Simulation summary

ordered Mo$_3$Si$_{0.5}$Ge$_{0.5}$ in F4$_1$32, no. 210, (2,2) superlattice
functional: PBEsol
density of states within about 0.4 eV of the Fermi level: 0.444 states/eV per atom